Formula  Symmetry  Functional  Average volume per atom [A^3/atom]
Ag5SbSe4  #71  r2SCAN  23.7